DFT results

NaS<sub>2</sub> in I-42d, P<sub>S</sub>, site 16e at 0.12 0.65 0.65 | r2SCAN with HSE06 band edges | zero-phonon transition energy for electron capture by the q = 0 defect 1.46 eV | lattice relaxation energy for electron capture by the 0 charge state 0.48 eV | avg. phonon energy (e⁻ capture at q = 0) 41 meV | lower bound on the Huang–Rhys factor S for electron capture in charge state 0 11.6 | classical nonradiative multiphonon (NMP) barrier for electron capture in charge state 0 0.50 eV | E<sub>em</sub> (radiative e⁻ capture, initial charge 0) 0.98 eV